Computed values

fluorinated monoclinic HfO2(001), with 7.6 bridging F per nm², surface Hf atom (bonded to 4 O and 2 F, and to F of the adsorbate; 1.1 Å below the adsorbate-free surface's top heavy atom; one of 2 alike) beside reacted SiF4 (split into F3Si (on Hf and O) and F (on Hf)), coverage 0.95 per nm²
functional: r2SCAN ΔSCF on r2SCAN+rVV10 geometries
remark: its lab check passed, but had no case like this; one of several forms of this termination; the surface is metastable, as it has a lower form; its calibration, in a metal, may not carry over; other products may be lower; less sure for a transition metal in a compound
binding energy E_b of the hafnium 4f7/2 level with respect to the vacuum level of the surface without adsorbates (calibrated to one measured line): 22.82 eV